According to phonons alone in PBEsol, at 300 K, CaBeSi (calcium beryllium silicide) [P4/nmm] has an electron λ_mfp(300 K) of 9.7 nm.

According to r2SCAN+rVV10, for the best-conducting or the mean polarisation, SrAgI (strontium silver iodide) [P-3m1] has an interband onset energy (interband ε₂ = 1, best-conducting or average polarisation) of 0.46 eV and a lowest plasmon excitation energy (polarization-averaged or polarized along the best-conducting direction) of 2.53 eV.

According to r2SCAN, TlCuBe2Te4 (thallium copper beryllium telluride) [I-4] has a calculated density of 6.21 g/cm³, a decomposition energy (negative if stable) of 39 meV per atom and a cohesion energy of 3.12 eV atom⁻¹.

According to PBEsol, intermetallic KSr2Cu2 [P-6m2] has a ρ(300 K) for 8 nm × 8 nm wire of 27.1 μΩ cm.